{"formula": "wurtzite aluminum nitride", "sg": "P63mc", "case": "molybdenum incorporated on the aluminum sublattice (MoAl), charge +1, spin 1, about C3v symmetry, nucleus: Mo with 4 N at 1.96 to 2.06 Å, part of the defect and with the most spin", "xc": "HSE06", "Voronoi spin population of the atom [electrons]": 1.565, "Ns↑ − Ns↓ in the atom's PAW sphere [electrons]": 0.007, "integrated p spin density inside the atomic PAW sphere [electrons]": -0.006, "d contribution to the site's PAW-sphere spin magnetisation [electrons]": 1.395}
{"formula": "cassiterite (tin dioxide)", "case": "rhodium incorporated on the tin sublattice (RhSn), charge 0, spin 1/2, about D2h symmetry, nucleus: Sn with 6 O at 2.05 to 2.10 Å, 3.7 Å from the atom with the most spin, mean of 4 alike", "xc": "r2SCAN on HSE06 geometries", "Voronoi spin population of the atom [electrons]": -0.001}
{"formula": "zinc-blende gallium phosphide", "case": "gallium on the phosphorus site (GaP), charge 0, spin 1, about C3v symmetry, nucleus: P with 4 Ga at 2.36 Å, 7.72 Å from the atom with the most spin, mean of 6 alike", "xc": "PBEsol on HSE06 geometries", "remark": "the ground state is unsure", "Voronoi spin population of the atom [electrons]": 0.021}
{"formula": "A-type lanthanum oxide", "case": "lanthanum vacancy paired with fluorine incorporated on the oxygen sublattice (VLa–FO), charge -3, spin 1/2, on the O site with 4 La at a mean 2.39 Å, about Cs symmetry, nucleus: La with 7 O at 2.35 to 2.80 Å, 3.76 Å from the atom with the most spin, mean of 2 alike", "xc": "DD-PBE0 on HSE06 geometries", "Voronoi spin population of the atom [electrons]": 0.063}
{"formula": "m-hafnium oxide", "case": "native oxygen interstitial paired with zirconium incorporated on the hafnium sublattice (O_i–Zr_Hf), charge +1, spin 1/2, about C1 symmetry, nucleus: O with 1 O at 1.37 Å, 1 Zr at 2.18 Å and 2 Hf at 2.58 to 2.78 Å, part of the defect and with the most spin", "xc": "r2SCAN on HSE06 geometries", "remark": "this charge is never the stable one", "Voronoi spin population of the atom [electrons]": 0.498}
{"formula": "α-quartz SiO2", "sg": "P3221", "case": "As on Si's site next to Hf on Si's site, charge 0, spin 1/2, about C1 symmetry, nucleus: Si with 4 O at 1.61 to 1.62 Å, 3.11 Å from the atom with the most spin", "xc": "DD-PBE0 on HSE06 geometries", "remark": "this charge is never the stable one", "Voronoi spin population of the atom [electrons]": 0.008}
{"formula": "diamond-cubic germanium", "case": "substitutional cobalt dopant (CoGe), at the measured lattice, charge -2, spin 3/2, about Td symmetry, nucleus: Ge with 4 Ge at 2.45 to 2.46 Å, 8.01 Å from the atom with the most spin, mean of 12 alike", "xc": "HSE06", "Voronoi spin population of the atom [electrons]": 0.005, "Ns↑ − Ns↓ in the atom's PAW sphere [electrons]": 0.002, "integrated p spin density inside the atomic PAW sphere [electrons]": 0.002}
{"formula": "4H-silicon carbide", "case": "scandium incorporated on the silicon sublattice paired with oxygen incorporated on the carbon sublattice (ScSi–OC), 4H polytype, charge 0, spin 1/2, on the hexagonal site of C and the quasi-cubic site of Si, about C1 symmetry, nucleus: Si with 4 C at 1.87 to 1.89 Å, 2.92 Å from the atom with the most spin", "xc": "HSE06", "Voronoi spin population of the atom [electrons]": 0.029, "Ns↑ − Ns↓ in the atom's PAW sphere [electrons]": 0.005, "integrated p spin density inside the atomic PAW sphere [electrons]": 0.008, "d contribution to the site's PAW-sphere spin magnetisation [electrons]": 0.006}
{"formula": "cubic indium phosphide", "sg": "F-43m", "case": "gold incorporated on the indium sublattice (AuIn), charge +1, spin 3/2, about Td symmetry, nucleus: In with 4 P at 2.56 Å, 7.24 Å from the atom with the most spin, mean of 12 alike", "xc": "DD-PBE0 on HSE06 geometries", "remark": "the ground state is unsure", "Voronoi spin population of the atom [electrons]": 0.002}
{"formula": "zircon-type hafnium silicate", "case": "titanium incorporated on the hafnium sublattice paired with phosphorus incorporated on the silicon sublattice (TiHf–PSi), charge -2, spin 1/2, about C1 symmetry, nucleus: Ti with 7 O at 2.05 to 2.55 Å, part of the defect and with the most spin", "xc": "DD-PBE0 on HSE06 geometries", "Voronoi spin population of the atom [electrons]": 0.923}
{"formula": "cubic magnesium oxide", "sg": "Fm-3m", "case": "magnesium vacancy paired with scandium incorporated on the magnesium sublattice (VMg–ScMg), charge 0, spin 1/2, about Cs symmetry, nucleus: Sc with 6 O at 2.03 to 2.18 Å, part of the defect, 4.59 Å from the atom with the most spin", "xc": "r2SCAN on HSE06 geometries", "remark": "HSE06, which gave the structure, may spread the hole too far", "Voronoi spin population of the atom [electrons]": 0.000}
{"formula": "beta-Ga2O3", "sg": "C2/m", "case": "Li on Ga's site next to interstitial Li, charge 0, spin 1/2, on the Ga site with 4 O at a mean 1.84 Å, about C1 symmetry, nucleus: Ga with 4 O at 1.82 to 1.87 Å, 3.26 Å from the atom with the most spin", "xc": "DD-PBE0 on HSE06 geometries", "remark": "a lower, rearranged state exists", "Voronoi spin population of the atom [electrons]": -0.002}
{"formula": "wurtzite gallium nitride", "case": "molybdenum incorporated on the gallium sublattice (MoGa), charge +2, spin 1/2, about Cs symmetry, nucleus: Mo with 4 N at 1.90 to 1.93 Å, part of the defect and with the most spin", "xc": "r2SCAN on HSE06 geometries", "Voronoi spin population of the atom [electrons]": 0.740}
{"formula": "C", "sg": "Fd-3m", "case": "Au on C's site, charge +1, spin 1, about C3v symmetry, nucleus: C with 4 C at 1.49 to 1.57 Å, 2.6 Å from the atom with the most spin, mean of 6 alike", "xc": "r2SCAN on HSE06 geometries", "Voronoi spin population of the atom [electrons]": 0.008}
{"formula": "diamond cubic Si", "sg": "Fd-3m", "case": "Au on Si's site next to Ge on Si's site, charge 0, spin 3/2, about C3v symmetry, nucleus: Si with 3 Si at 2.34 Å and 1 Au at 2.42 Å, 2.42 Å from the atom with the most spin, mean of 3 alike", "xc": "DD-PBE0 on HSE06 geometries", "remark": "the ground state is unsure", "Voronoi spin population of the atom [electrons]": 0.278}
{"formula": "beta-silicon nitride", "case": "selenium incorporated on the nitrogen sublattice (SeN), charge -2, spin 1/2, on the N site with 3 Si at a mean 1.74 Å, about C1 symmetry, nucleus: Si with 4 N at 1.70 to 1.75 Å, 5.51 Å from the atom with the most spin", "xc": "r2SCAN on HSE06 geometries", "remark": "this charge is never the stable one", "Voronoi spin population of the atom [electrons]": 0.005}